First-principles data

## amorphous InGaZnO4 (cooled at 3 K/ps), In atom (bonded to 5 O and 1 H; to 5 O without the defect; 2.18 Å from the defect) at interstitial H (charge -1; as H on metal; nearest metals Zn at 1.7 Å, Zn at 1.9 Å, In at 2.2 Å, Ga at 2.7 Å and Ga at 3.1 Å)
HSE06 on r²SCAN geometries results
remark: such values missed their lab check, which had only other elements; a learned potential made the glass; usually not the lowest form at this charge; includes a lasting rearrangement of the glass
quadrupole coupling C_Q of ¹¹⁵In: 211 MHz